Calculated properties

1. gas-phase reaction AlH2(dmap) → AlH(dmap) + H, dmap: 1-dimethylamino-2-propoxide: a collision-limit estimate on ωB97M-V//PBE0-D3(BJ) with Lindemann falloff (remark: not checked against measurements) log10 of an upper bound on the rate constant in s⁻¹ at 300 °C, in 100 Pa of N$_{2}$ -18.0
2. C at the asymmetric 52.2° grain boundary (3 -4 0)/(2 -11 10) (Σ75) in fcc Ir, lowest arrangement found, 3.61 solute atoms per nm²: DFT (PBEsol) (remark: not checked against measurements) average E$_{seg}$ per solute atom with respect to the preferred site in bulk Ir, negative if bound -1.81 eV